Simulation summary

compound & system & functional & remark & ⁷¹Ga quadrupole coupling constant (C_Q) [MHz] \\
\hline
amorphous InGaZnO4 of low density (4.75 g/cm³) & Ga atom (bonded to 4 O; 3.31 Å from the defect) at an O vacancy (charge +2; the missing O was bonded to 1 In, 1 Ga and 1 Zn; nearest metals Zn at 2.0 Å, In at 2.3 Å, Ga at 2.9 Å, Zn at 3.2 Å and Ga at 3.3 Å) & HSE06 on r2SCAN geometries & such values missed their lab check; a learned potential made the glass & -25.8 \\